A surface Hf atom (bonded to 3 O and 4 F, and to N of the adsorbate; 2.1 Å below the adsorbate-free surface's top heavy atom) beside intact adsorbed NH3 on fluorinated (-111) surface of monoclinic HfO2 with 18.3 F atoms per nm² (0.76 nm⁻² coverage) was studied in HSE06 ΔSCF on r2SCAN+rVV10 geometries (remark: its lab check passed, but had no case like this; the surface is metastable, as it has a lower form; its calibration, in a metal, may not carry over; a bond of the surface opens; less sure for a transition metal in a compound), where its Hf 4f7/2 core ionization energy (relative to the vacuum level of the surface with no adsorbate, calibrated using one experimental peak) equals 24.95 eV.